First-principles data

* grain-boundary S in bcc W, S3 (111)[1-10] symmetric tilt boundary, one solute per 0.70 nm² of boundary area: r2SCAN meta-GGA (remark: this method missed its lab check) segregation energy from a substitutional site in bulk W (negative if bound) (most stable site) -3.17 eV